{"compound": "Hf2AlB2", "space_group": "P-6m2", "method": "r²SCAN", "formation energy per atom [eV atom⁻¹]": -0.78}
{"compound": "potassium aurate", "space_group": "No. 63", "system": "temperature: 300", "method": "r²SCAN", "four-phonon contribution to the total scattering rate of heat-carrying phonons at 300 K (BTE, r2SCAN) [%]": 14, "r2SCAN BTE mean free path Λ_50 at 50% thermal conductivity accumulation at 300 K [nm]": 12.5}
{"compound": "Zn2GeO4", "space_group": "I-42d", "method": "r2SCAN, averaged at 300 K", "avg. m_h* [m₀]": 5.45}
{"compound": "Ni4BeB4", "space_group": "No. 12", "method": "PBEsol, at 300 K with vibrations", "finite-temperature volume V at 300 K (DFT-PBEsol, vibrations included) [Å³/atom]": 7.90}